Calculated properties

Crystal; System; Functional; Remark; Result
gas-phase ion-pair formation e⁻ + GeCl4(PMe3) → GeCl4⁻ + PMe3⁺ + e⁻; -; PBE0-D3(BJ)//ωB97X-D3(BJ); not checked against measurements; thermochemical threshold energy at 0 K 6.13 eV
bare (110) face of tungsten; (cyclopentadienyl)tris(dimethylamido)hafnium adsorbed, supercell area 1.13 nm², p_gas = 10 Pa; transition-state theory on optB88-vdW//r2SCAN+rVV10; "not checked against measurements; crowded by its periodic images; the adsorbed molecule has a nearly broken bond"; log10 of the equilibrium fractional coverage by the intact molecule, ignoring reactions (250 °C) 0.0
amorphous Si2N2O; reaction Si-N + H2 → Si-H + H-N of one molecule with one Si-N bond, mean over 3 typical bonds; r2SCAN+rVV10; "barely checked against measurements; a learned potential made the glass; probably about 0.2 eV too low, to judge by coupled cluster on molecules; at some sites the attacked bond doesn't fully break"; "transition-state energy (relative to the free gas and the empty glass) 2.82 eV; activation barrier (from the molecule's lowest state beside the bond) 2.27 eV"
zincblende GaP; substitutional B on the P site (B(P)), [defect] = 1×10²⁰ cm⁻³, q = -2, ignoring scattering from mobile carriers; HSE06 (partly with r2SCAN force constants) + T-matrix and Boltzmann transport; "the same calculation in r2SCAN missed its lab check on dopants that give free carriers; the defect's scattering is probably a little low"; "mean phonon-defect scattering rate from the force-constant change alone (0.5 THz) 0.00062 ns⁻¹; mean phonon-defect scattering rate from the force-constant change alone (1 THz) 0.018 ns⁻¹; mean phonon-defect scattering rate from the force-constant change alone (1.5 THz) 0.13 ns⁻¹; mean phonon-defect scattering rate from the force-constant change alone (2 THz) 1.1 ns⁻¹; mean phonon-defect scattering rate from the force-constant change alone (3 THz) 23 ns⁻¹"
second transition state in the aqueous cleavage of the Si-Si bond of Si(OH)-Si across the dimer of a nine-atom cage cut from Si(100) and capped with H (a cluster model of silicon) by HF; "3 further explicit waters, etchant at 1 mol/L, associative path; at this point: Si-Si breaks"; ωB97M-V/SMD//B3LYP-D4; -; "Si-Si Wiberg bond order (bond to the leaving group) 0.20; intrinsic atomic orbital charge on the central Si 1.04 e; intrinsic atomic orbital charge on the leaving Si -0.40 e"
the gas-phase protolysis Rh(MeCp)(chd) + HCl → Rh(chd)Cl + MeCpH; MeCpH: 1-methylcyclopentadiene, chd: 1,3-cyclohexadiene; transition-state theory with Eckart tunneling on PBE0-D3(BJ)//ωB97X-D3(BJ); the same calculation in ωB97M-V missed its lab check on rates; "log10 of the rate constant in cm³ molecule⁻¹ s⁻¹ (100 °C, high-pressure limit) -25.0; log10 of the rate constant in cm³ molecule⁻¹ s⁻¹ (200 °C, high-pressure limit) -22.6; log10 of the rate constant in cm³ molecule⁻¹ s⁻¹ (300 °C, high-pressure limit) -21.0; log10 of the rate constant in cm³ molecule⁻¹ s⁻¹ (400 °C, high-pressure limit) -19.9"
a-InGaZnO4 (low density, 5.53 g/cc); "Zn atom (bonded to 5 O; to 4 O without the defect; 2.41 Å from the defect) at interstitial H (charge -1; as a hydroxyl; nearest metals Zn at 2.4 Å, Ga at 2.5 Å, In at 2.5 Å, In at 2.8 Å and Ga at 3.2 Å)"; LAK on r2SCAN geometries; "such values missed their lab check; a learned potential made the glass; metals trap two of the electrons, and in HSE06 such forms are almost never as stable as charge +1; includes a lasting rearrangement of the glass"; quadrupole coupling C_Q of ⁶⁷Zn -18.2 MHz
N dangling bond (backed by three Ga) with added H near the interface of SiO2 on the polar faces of Al0.25Ga0.75N; at a depth of 1.1 Å in Al0.25Ga0.75N, measured from interface 2 between its N face (000-1) and SiO2; HSE06; "one site in one model; the defect moves or rebonds away from this site; a lower structure may be missing; not checked against measurements"; "binding energy (positive if bound) relative to a free H atom (charge +1 before and after) 3.35 eV; binding energy (positive if bound) relative to a free H atom (Fermi level at the VBM of Al0.25Ga0.75N) 3.35 eV"
a-InGaO (In:Ga = 1:2); O atom (bonded to 3 Ga at 1.84 to 1.96 Å) (the higher in coupling of 2 such), defect-free quenched configuration #2; r2SCAN with semicore states; "such values missed their lab check; a learned potential made the glass"; quadrupole coupling C_Q of ¹⁷O 6.43 MHz
monoclinic (P21/c) HfO2 with Ca on 3.12% of the cation sites and compensating vacancies on 1.56% of the O sites; clamped to the polar phase's (111) plane at +2% biaxial strain, in its own lowest orientation, one quasi-random Hf31CaO63 cell; r2SCAN; not checked against measurements; "mean static permittivity (at fixed strain) 18.5; static permittivity normal to the film (at fixed strain, with its long axis at about 55° to the film's normal, its twofold axis at about 55° to the film's normal and the normal within its obtuse angle) 19.6; mean optical permittivity 4.62; lowest principal static permittivity (at fixed strain) 15.4; middle principal static permittivity (at fixed strain) 19.8; highest principal static permittivity (at fixed strain) 20.2"
Cu interstitial in a-SiOCN with 11% H; q = 0, ensemble mean over amorphous models, lowest-energy site in each; r2SCAN; the glass is a bond-switching model; "Bader charge of Cu 0.26 e; net spin moment 1 μB"
Al,V co-doped antipolar orthorhombic Pbca ZrO2 with 9.38% Al and 9.38% V on the cation sites; fully relaxed, single Zr26Al3V3O64 SQS; r2SCAN+rVV10; "not checked against measurements; the polar phase is strongly distorted"; energy relative to the polar Pca21 phase 43.5 meV per formula unit